| compound | symmetry | case | functional | ZPL position for hole capture by a center of charge 0 [eV] | relaxation energy for hole capture in charge state 0 [eV] | mean phonon energy E$_{ph}$ for capture of a hole by the 0 charge state [meV] | Huang–Rhys factor (lower bound) for hole capture in the 0 charge state | crossing-point barrier for nonradiative multiphonon hole capture by the center in charge state 0 [eV] | luminescence peak if a centre of charge 0 captures a hole radiatively [eV] |
|---|---|---|---|---|---|---|---|---|---|
| rhombohedral Li$_8$TaNb$_7$O$_{24}$ | R3, rhombohedral | hydrogen at an interstitial site | r2SCAN with HSE06 band edges | 4.31 | 0.74 | 88 | 8.4 | 4.27 | 3.56 |